r2SCAN on HSE06 geometries run on monoclinic zirconia, O_{i}-Hf_{Zr}, charge -1, spin 1/2, about C1 symmetry, nucleus: Zr with 8 O at 2.07 to 2.33 Å, 2.11 Å from the atom with the most spin (remark: this charge is never the stable one) finished: CQ(⁹¹Zr) = 25.0 MHz, atomic spin population (Voronoi partitioning) = -0.017 electrons
r2SCAN+rVV10 run on (101) surface of α-cristobalite SiO2 with 4.9 Q³ silanols/nm², gain peak (mostly the antisymmetric deformation of CH3 bonded to C; the higher in wavenumber of 2 such) in the infrared difference spectrum (after less before, reacting groups only, field normal to the surface, 20 cm-1 line width) of the step O-H* + Hf(MeCp)2Me(OMe) → O-Hf(MeCp)2Me* + MeOH, lateral cell size 1.6 nm² (remark: not checked against measurements; the product may have lower forms) finished: increase in infrared intensity per cell (equivalent single line of the same height) = 7.6 km/mol